First-principles data

r2SCAN run on CuInGa4O8 in F-43m, neutral Ga vacancy, 28-atom cell, from the pure elements finished: formation energy E_f = 5.0 eV
PBEsol run on rhombohedral InAlSe2 in No. 160, neutral Se vacancy (site 2 of 2), 28 atoms per supercell, pure elements as reference finished: formation energy E_f = 2.2 eV
r2SCAN run on tetragonal Sn3Sb2As in No. 139, neutral Sn on the As site, 30 atoms per supercell, pure elements as reference finished: formation energy E_f = 0.3 eV
WC run on hexagonal Ti6ZnBi in No. 187, neutral Ti vacancy (site 1 of 2), 24 atoms per supercell, pure elements as reference (remark: doubtful: it includes the strain energy of another functional's geometry) finished: formation energy E_f = 1.6 eV